Mg2PbSnTe4 [P2/m]
functional: PET-OMAD-S (machine-learned potential)
bulk modulus: 45 GPa

YGa2Sb [P4/mmm], Ge substituting for Sb, 1 in 8
functional: r2SCAN+SOC
remark: doubtful: it includes the strain energy of another functional's geometry
substitution energy: 0.2 eV

CrPd9Au2 [P4/mmm], In substituting for Au, 1 in 4
functional: r²SCAN
remark: not the ground state
lattice constant a: 3.934 Å
lattice constant c: 11.88 Å
mean distance from the doped site to its 12 nearest neighbours: 2.810 Å
change in volume per atom: 0.487 %

AlCa2Ge4Pt3 [P-4m2, No. 115], neutral antisite Pt on the Ge sublattice (site 3 of 3), simulation box of 30 atoms
functional: HSE
density of states within about 0.4 eV of the Fermi level: 0.354 states/eV per atom

Au2GaLaSi [P4/nmm, No. 129]
functional: PET-MAD-S 1.6 (machine-learned potential)
shear modulus (Hill average): 43.30 GPa
Young's modulus (Hill average): 113.8 GPa
elastic constant C11: 154.5 GPa
elastic constant C12: 59.46 GPa
elastic constant C13: 87.49 GPa
elastic constant C33: 145.7 GPa

AlGa3In4Sb8 [Pm, No. 6], Zn atom occupying a Ga lattice site (site 1 of 3), substitution level 1/6
functional: HSE
remark: doubtful: it includes the strain energy of another functional's geometry
substitution energy: 0.5 eV

CoCu3MgY [R3m, No. 160]
functional: r2SCAN-L
volume: 15 Å³ per atom

Al3Cu2HfNiSc2 [Cm, No. 8]
functional: r²SCAN
density of states within about 0.4 eV of the Fermi level: 0.493 states/eV per atom

AgCaGaMgSe4 [I-4, No. 82]
functional: SOGGA
mean electron effective mass: 0.16 electron masses

Ba5LaO6 [C2/m, No. 12], neutral Ba vacancy (site 2 of 3), 36-atom simulation cell, with respect to the elemental phases
functional: BEEF-vdW
remark: doubtful: it includes the strain energy of another functional's geometry
formation energy: 0.6 eV

KGa [Pnma], neutral Ga vacancy, 32-atom cell, Ga-rich
functional: r²SCAN
formation energy: 1.3 eV

MgNiO3 [Pnma, No. 62], (100) surface, slab thickness = 10.2 Å
functional: AM05
remark: doubtful: it includes the strain energy of another functional's geometry
surface energy: 1.5 J/m²

PtAuCuIn [I-4m2], (100) surface, 4.0 Å film
functional: r²SCAN
mean distance to the nearest neighbour: 2.604 Å
distance between the film's outermost nuclei: 2.907 Å
shortest distance between two atoms: 2.532 Å

Cs2PdH4 [P42/mnm], neutral H vacancy (site 2 of 2), 28-atom cell
functional: TASK
theoretical gap between filled and empty levels: 1.892 eV

Ti10CuSb5 [C2]
functional: HSE
density of states within about 0.4 eV of the Fermi level: 0.546 states/eV per atom

Si2Te3 [P-31m]
functional: MS-PBEl
remark: doubtful: it includes the strain energy of another functional's geometry
formation energy: 0.1 eV per atom
lab value: Si2Te3 (P-31c): formation enthalpy -0.159 eV/atom (mass spectrometry of vapour)